{"compound": "PbSn3O4", "space_group": "Amm2", "system": "2D sheet, 2 layers thick", "method": "HSE06@PBE", "remark": "doubtful", "ionization energy [eV]": 4.29}
{"compound": "chalcopyrite CdSnAs2", "system": "(110)-oriented surface, film 8.6 angstroms in thickness", "method": "PBE", "ionization energy [eV]": 4.91}
{"compound": "InGa2P2As", "system": "(100) film, about 8 Å thick (on the ordered crystal's own axes), with N for the outermost As", "method": "PBE", "ionization energy [eV]": 5.18}
{"compound": "In3PAsSb", "space_group": "Cm", "system": "(010)-oriented surface, film 4.4 angstroms in thickness", "method": "PBEsol", "ionization energy [eV]": 5.08}
{"compound": "1T-PtSSe", "system": "2D sheet, 2 layers thick", "method": "LDA", "remark": "doubtful", "ionization energy [eV]": 5.63}
{"compound": "BaS", "system": "(110) film, about 11 Å thick, with Sr for the outermost Ba", "method": "PBEsol", "ionization energy [eV]": 4.14}
{"compound": "InGa4P5", "space_group": "Cm", "system": "(010)-oriented surface, film 3.9 angstroms in thickness", "method": "HSE06@PBE", "ionization energy [eV]": 6.00}
{"compound": "MnCdPI", "space_group": "P3m1", "system": "(11-20) surface, 3.9 Å film", "method": "PBE", "ionization energy [eV]": 4.51}